Calculated properties

compound; symmetry; method; calculated energy band gap [eV]
In6Se5S; Cm, No. 8; r²SCAN+D4; 0.89